non-crystalline In–Ga–Zn oxide with [In]:[Ga]:[Zn] = 3:2:1, O atom (bonded to 1 In, 1 Ga and 1 Zn; to 2 Ga and 1 Zn without the defect; 2.89 Å from the defect) at an O vacancy with one H 2.3 Å away (charge -1; as H on metal; the missing O was bonded to 2 In and 2 Ga; the metals nearest to the vacant site are In at 1.8 Å, Ga at 2.2 Å, In at 2.4 Å, Ga at 2.4 Å and In at 2.8 Å) / r²SCAN (remark: not checked against measurements; a learned potential made the glass; metals trap two of the electrons, and in HSE06 such forms are almost never as stable as charge +1; without the cell's charged background, about 0.2 eV higher per unit of positive charge; with the core hole its sign may differ) / initial-state contribution to the O 1s binding energy shift from the average over O atoms in the defect-free film: -0.14 eV / O 1s binding energy shift without final-state effects, relative to the same atom in the absence of the defect: 0.23 eV
Si–O scission (cluster: Si(CH3)(OH)2-OSiH3, model for: low-k OSG, etchant: aq. OH⁻), with 6 extra explicit water molecules and 1 M etchant, via an associative route / PBE0-D3(BJ)/SMD//B3LYP-D4 (remark: this method missed its lab check) / ΔGRC relative to isolated reactants (T = 25 °C): -19.6 kJ mol⁻¹ / Gibbs free energy of the first transition state (Si-O bond formation) relative to the separated reactants at 25 °C: 47.5 kJ mol⁻¹ / Gibbs free energy change for forming the intermediate adduct from the separated reactants at 25 °C: 29.5 kJ mol⁻¹ / Gibbs free energy of TS2 (Si–O bond cleavage) relative to the separated reactants at 25 °C: 41.5 kJ mol⁻¹ / Gibbs free energy change from the separated reactants to the product complex at 25 °C: -21.4 kJ mol⁻¹
ferroelectric orthorhombic HfO2, O interstitial (O_i), net spin moment: 0 μB for charge +2, 1 μB for charge +1, metastable defect configuration for charge +1 / r²SCAN (remark: a lower electronic state was found; one charge is never the lowest (negative U); such energies were too low in their lab check) / vertical emission energy for radiative electron capture at charge state +2: 0.83 eV / vertical valence-band-to-defect transition energy, initial charge +2: 4.11 eV
TiBr4 on Si-terminated C54 TiSi2(111) with 17.6 preadsorbed H atoms per nm², periodic surface cell of 1.36 square nanometres / r2SCAN+rVV10//rev-vdW-DF2 (remark: the layer has a lower arrangement that the search missed; the search may have missed a lower arrangement of the layer; may include a further rebuilding of the surface; a rough estimate, and no saddle; the path's top lies elsewhere) / energy barrier for the molecule to penetrate the adlayer, relative to the gas phase: 0.21 eV
non-crystalline In-Zn oxide of metal composition In:Zn = 1:2, O atom (bonded to 2 In and 2 Zn; 3.36 Å from the defect) (the lower in coupling of 2 such) at an O vacancy (charge +2; the missing O was bonded to 2 In and 2 Zn; nearest metals Zn at 2.3 Å, Zn at 2.3 Å, In at 2.7 Å, In at 3.0 Å and Zn at 3.0 Å) / LAK on r2SCAN geometries (remark: such values missed their lab check; a learned potential made the glass; the sign means little, as η is near 1) / ¹⁷O quadrupolar coupling constant C_Q: 1.01 MHz
Rh2Si (Pnma), cleavage on the (100) plane, Co2Si-type structure, axes b < a < c, cut between atomic planes 0.72 Å apart, with Rh outermost on both sides / PBEsol on rescaled r2SCAN geometries (remark: not checked against measurements) / relaxed work of separation W_sep in the 1×1 surface cell (both surfaces combined): 4.94 J/m2 / rigid W_sep (both faces together, unrelaxed): 5.39 J/m2 / critical stress σc for rigid cleavage, estimated at the r²SCAN peak-stress opening: 32.8 GPa
cubic BP, Pd interstitial (Pd_i) / HSE06 (remark: a lower state may be missing; this method missed its lab check on levels) / zero-phonon transition energy for electron capture by the q = +1 defect: 1.79 eV
a-SiO2 (4.1 OH/nm²), surface O atom (bonded to Si, and to Si of the adsorbate; 0.3 Å below the adsorbate-free surface's top heavy atom; one of 2 alike) beside the adsorbed product of the step O-H* + O-SiF3* → (O)2SiF2* + HF (earlier: SiF4 binds at O-H and loses F as HF), surface coverage 0.69 nm⁻² / HSE06 ΔSCF on r2SCAN+rVV10 geometries (remark: its lab check passed, but had no case like this; one small patch, and a learned potential made the glass; the surface is metastable, as it has a lower form; the product may have lower forms) / O 1s core-level binding energy (CLBE, from the surface's pre-adsorption vacuum level, aligned to one measured peak): 538.88 eV / ΔEB(O 1s) relative to the substrate line: 0.71 eV
a-InGaZnO4 (6.9 OH/nm²), reaction O-SiH(NMe2)2* + H2O → O-SiH(NMe2)(OH)* + HNMe2 (co-reactant's ligand exchange; following O-H* + SiH(NMe2)3 → O-SiH(NMe2)2* + HNMe2; the grafted Si is bonded to one O of the surface), computational cell spanning 1.16 nm^2 / transition-state theory on RPBE//r2SCAN+rVV10 (remark: r2SCAN+rVV10 missed its lab check on barriers; a higher saddle may lie on the way; one patch of a glass that a learned potential made; this method's largest rise lies between other states) / log10(r/s⁻¹) per free site from the gas at 1 Torr and 100 °C: 4.8 / log10(r/s⁻¹) per free site from the gas at 1 Torr and 200 °C: 4.2 / log10(r/s⁻¹) per free site from the gas at 1 Torr and 300 °C: 3.8 / log10(r/s⁻¹) per free site from the gas at 1 Torr and 400 °C: 3.6 / log10 k for the surface reaction of the adsorbed reactant (k in s⁻¹, 100 °C): 11.7 / log10 k for the surface reaction of the adsorbed reactant (k in s⁻¹, 200 °C): 11.9
gaseous N,N'-dimethylacetamidine (HMe-amd), C atom (bonded to 3 H and C), free gas-phase molecule / all-electron r2SCAN ΔSCF on r2SCAN+rVV10 geometries / XPS chemical shift of C 1s vs. C bonded to 4 H in CH4(g): 0.06 eV
Ga2O3 in the amorphous state, Ga atom (bonded to 4 O; 3.18 Å from the defect) at interstitial H (charge -1; as a hydroxyl; nearest metals Ga at 2.5 Å, Ga at 2.6 Å, Ga at 3.1 Å, Ga at 3.1 Å and Ga at 3.2 Å) / r²SCAN (remark: such values missed their lab check; a learned potential made the glass; metals trap two of the electrons; includes a lasting rearrangement of the glass) / ⁷¹Ga C_Q: 14.2 MHz / η (EFG): 0.30
Ge(110):F with one F per top Ge, etch step (*Ge)(*GeF)2GeF + NH3(g) → (*Ge)(*GeF)2Ge(NH2) + HF(g) (NH3 replacing F), in-plane supercell area: 1.36 nm2 / rev-vdW-DF2//r2SCAN+rVV10 (remark: r2SCAN+rVV10 missed its lab check on barriers) / E(TS) − E(adsorbed state): 0.67 eV / transition state energy with respect to the separated reactants: -0.25 eV / reverse activation barrier relative to an intermediate: 0.21 eV / overall barrier including desorption (largest rise from any state to a later one): 1.07 eV
monoclinic ZrO2 (No. 14), N–Y defect pair (N_O–Y_Zr), charge +3, spin 1/2, on the O site with 3 Zr at a mean 2.09 Å, about C1 symmetry, nucleus: O with 4 Zr at 2.13 to 2.27 Å, 2.56 Å from the atom with the most spin / HSE06 / ¹⁷O HFC principal value Aii (lowest in magnitude): -6.00 MHz / oxygen-17 hyperfine interaction tensor eigenvalue with the middle absolute value: -6.06 MHz / largest-magnitude principal value of the ¹⁷O hyperfine tensor: -15.7 MHz / core spin-polarisation contribution to A_iso(¹⁷O): 2.28 MHz
hydroxylated α-Al2O3(0001), with 15.3 bridging OH per nm², C atom (in a molecule with no bond to the surface; bonded to 2 H and 2 C) of intact adsorbed (2,4-dimethylpentadienyl)(ethylcyclopentadienyl)ruthenium, coverage 0.73 per nm² / r2SCAN ΔSCF on r2SCAN+rVV10 geometries (remark: not checked against measurements) / core-level C 1s binding-energy shift (relative to C bonded to 2 H and 2 C in gaseous Ru(EtCp)(dmpd)): -0.77 eV / initial-state part of the C 1s shift (relative to C bonded to 2 H and 2 C in gaseous Ru(EtCp)(dmpd)): -0.11 eV / final-state (screening) part of the C 1s shift (relative to C bonded to 2 H and 2 C in gaseous Ru(EtCp)(dmpd)): -0.66 eV
O vacancy with 2 N in place of 2 O beside it near the interface of Al2O3 on As-terminated In0.5Ga0.5As(001), 1.0 Å deep in a-Al2O3 from interface 1 (top As-terminated (001) surface of In0.5Ga0.5As) / r²SCAN (remark: one site in one model; shallow levels aren't counted; includes a wider rearrangement of the stack; its depth differs with its charge) / thermodynamically stable charge state for all Fermi levels in the In0.5Ga0.5As gap: 0.00 e
V/Pd(100) (single adatom) / transition-state theory on r2SCAN+rVV10 with PBEsol's prefactor (remark: this method missed its lab check on barriers; the adatom is metastable, as it's lower once it enters or rearranges the surface; the slab's magnetism may be an artefact) / rate constant k_hop(25 °C) per path, easiest direction: 4.5e-06 s⁻¹ / rate constant k_hop(100 °C) per path, easiest direction: 0.020 s⁻¹ / rate constant k_hop(250 °C) per path, easiest direction: 290 s⁻¹ / rate constant k_hop(400 °C) per path, easiest direction: 58000 s⁻¹
non-crystalline In-Ga oxide of metal composition In:Ga = 2:1, O atom (of those within 4 Å) whose 1s level changes most at an O vacancy (charge 0) / r²SCAN (remark: such values missed their lab check; a learned potential made the glass; some sites may ionize in a larger cell; some sites aren't minima in HSE06; some sites include a lasting rearrangement of the glass) / average magnitude of C_Q = e²qQ/h for ¹⁷O over the 8 sites with a bonding environment of 3 In and 1 Ga: 2.70 MHz / mean abs(C_Q) of ¹⁷O over 3 sites coordinated by 4 In: 3.21 MHz / average magnitude of C_Q = e²qQ/h for ¹⁷O over the 5 sites with a bonding environment of 1 In and 2 Ga: 4.25 MHz
gaseous Al(tBu)Cl2, name: (tert-butyl)dichloroaluminium / binary-encounter-Bethe (BEB) theory on G0W0 levels//ωB97X-D3(BJ) (remark: not checked against measurements) / electron-impact ionisation rate coefficient for Maxwellian electrons at kT = 2 eV: 3.8e-16 m³/s / electron-impact ionisation rate coefficient for Maxwellian electrons at kT = 3 eV: 3.6e-15 m³/s / electron-impact ionisation rate coefficient for Maxwellian electrons at kT = 5 eV: 2.7e-14 m³/s / electron-impact ionisation rate coefficient for Maxwellian electrons at kT = 10 eV: 1.5e-13 m³/s
a single Mn adatom on Ru(0001) under 3% of biaxial compression / r2SCAN+rVV10 / nearest-neighbour distance to Ru at the saddle point for the most facile hop: 2.49 angstrom / elevation above the unadsorbed surface's outermost atom at the activated state of the easiest hop: 2.08 angstrom / q_Bader(TS), lowest-barrier hop: 0.63 e / absolute Hirshfeld spin moment of the adatom at the saddle point of the easiest hop: 4.53 μ_B
rhombohedral Bi2Te3 (No. 166), substitutional Sb impurity at the Te site (Sb_Te), occupying the 6c position, with site-to-neighbor distances to 3 Bi and 2 Te averaging 3.36 Å / r2SCAN+rVV10 / Bader charge of the Sb atom in charge state +1: 0.05 e / Bader charge of the Sb atom in charge state -1: -0.16 e
cubic BAs (No. 216), substitutional Na impurity at the B site (Na_B), q = -2, off-site relaxation to a geometry resembling Na_i + neighboring vacancy, w/o free-carrier scattering / r2SCAN + T-matrix and Boltzmann transport (remark: this method missed its lab check on dopants that give free carriers) / κ_lat(300 K) at a defect concentration of 1×10¹⁷ cm⁻³: 1400 W/(m·K) / 300 K lattice thermal conductivity at a defect density of 1E18 cm-3: 1040 W/(m·K) / lattice thermal conductivity κl (300 K, 1e19 defects/cm³): 359 W/(m·K) / lattice thermal conductivity (LTC) with 1 × 10^20 defects/cm^3 at T = 300 K: 96.4 W/(m·K)
HfZrO4 (Pc), Sr on Hf's site next to W on Hf's site, polar orthorhombic phase, Hf and Zr in alternate (001) planes, charge -2, spin 1, about C1 symmetry, nucleus: Zr with 7 O at 2.04 to 2.25 Å, 3.43 Å from the atom with the most spin / r2SCAN on HSE06 geometries (remark: not checked against measurements) / quadrupole interaction constant eQV_zz/h for zirconium-91: 18.8 MHz
otherwise H-passivated Si(001)-2×1 surface with rebonded SB steps, reaction B2H6(g) → BH3* + BH3(g) (dissociative adsorption) at two neighbouring rebonded atoms at a step's foot (bare Ge and bare Ge), 4.73 nm² simulation cell / rev-vdW-DF2//r2SCAN+rVV10 (remark: not checked against measurements) / energy of adsorption before reaction, with negative values for bound states: -0.29 eV / ΔE_rxn from the separated reactants to the separated products: 0.65 eV
N diffusion along the Σ11 (113)[1-10] symmetric tilt grain boundary in fcc Cu / r²SCAN (remark: this method missed its lab check) / segregation energy, E_seg, with respect to the most stable bulk site in Cu (negative for attraction): -0.60 eV
Si substituting for Ru at the Σ7 (321)[-111] symmetric tilt grain boundary in CsCl-type RuAl, 1.0 solute atoms per nm² / r²SCAN (remark: not checked against measurements) / segregation energy from the same sort of site in bulk RuAl (negative if bound) at the most stable site: -1.05 eV
Ta (Im-3m), B trapped at a vacancy, vacancies in equilibrium, under 1 bar each of B2H6 and H2, if no compound forms / PBEsol on rescaled r2SCAN geometries (remark: not checked against measurements; beyond the dilute limit, so only a formal value) / base-10 logarithm of the solid solubility of boron at 800 °C in atoms per matrix atom: -1.1
gaseous SnF3Br, name: bromotrifluorotin / binary-encounter-Bethe (BEB) theory on G0W0 levels//ωB97X-D3(BJ) (remark: not checked against measurements) / σ_ion (total, electron impact, 200 eV): 8.38 Å² / σ_ion (total, electron impact, 500 eV): 5.23 Å² / σ_ion (total, electron impact, 1000 eV): 3.25 Å²
substitutional platinum on an titanium site in a-Ti35Al15N50, mean of the per-site values / r²SCAN (remark: a learned potential made the glass) / Bader charge of Pt: -0.39 e / Bader volume of Pt: 22.1 Å3 / magnetic moment per Pt atom: 0 μ_B / nearest-neighbor distance of Pt: 2.05 angstrom
amorphous GeSe, reaction Ge-Ge + CH3OH → Ge-OCH3 + H-Ge of one molecule with one Ge-Ge bond, at one 2.55 Å bond picked for a low transition state, with the attacked Ge bonded to 1 Se and 3 Ge, and the leaving Ge to 3 Se and 1 Ge at angles of 110°, 110° and 127° to the bond, in the product / r2SCAN+rVV10 (remark: a learned potential made the glass; other bonds change too) / Bader charge on the attacked Ge atom: 0.73 e / QTAIM charge of the leaving Ge atom: 1.16 e / atoms-in-molecules (AIM) net charge of the molecule's oxygen: -1.17 e / partial charge (Bader) on the transferred H: -0.28 e
extra hydrogen atom in an interstitial position near the boundary between Al2O3 (amorphous) and MoS2 (monolayer), 0.4 Å into the monolayer MoS2 from interface 1, bonded to 1 O at charge +1, bonded to 1 S at charge -1, Fermi level at the VBM of monolayer MoS2, against H2 molecules / HSE06+D3(BJ) (remark: one site in one model; not checked against measurements) / ΔEf, charge state -1: 3.23 eV
Au (No. 225), one fluorine atom captured by a single vacancy, F at a site neighboring 12 Au / r²SCAN (remark: not checked against measurements) / binding energy of interstitial fluorine to the vacancy excluding ZPE (positive for attraction): 1.35 eV
Si(100)-(2×1), with one F on each dimer atom, N atom (bonded to 2 C and Sn, and to Si of the surface) of intact adsorbed Sn(NMe2)4, coverage 0.85 per nm² / r2SCAN on r2SCAN+rVV10 geometries (remark: at best metastable, as a reacted form is lower) / net Bader charge of the nitrogen atom in the ground state: -1.40 e / Bader charge on core-ionised N, counting the hole's positive charge: -1.27 e / increase in the adsorbate's Bader electron population with the core hole (an overestimate of the charge transfer): 0.20